Simulation summary

Q: What does DFT-PBEsol give for Sn4TeSe3 [Pm-3m, no. 221] (remark: doubtful: the cell and its end members may not have kept one structure)?
A: The ΔH_mix relative to SnTe (Fm-3m) and SnSe (Fm-3m) is 25.16 meV/atom.